Simulation summary

HSE06@PBE predicts that hexagonal lanthanum oxysulfide(11-20) surface (P-3m1) (film thickness 4.0 Å) has an ionization potential (IP) of 5.28 eV.

HISS gives HgK2Te2(010) surface (C2/m) (film thickness 7.0 Å) an ionization potential (IP) of 5.52 eV.

DFT (r2SCAN) gives AgCaGe2(110) surface (Pnma) (film thickness 9.2 Å) a work function of 4.05 eV.

DFT (r2SCAN) predicts that AgAsBiCuSr2 (Cm) has a formation energy of -0.77 eV per atom.